compound, symmetry, case, theory, VBM depth below vacuum [eV]
Sr2MgS3(10-10) surface, P-3m1, film 14.0 angstroms in thickness, PBEsol+D3(BJ), 4.37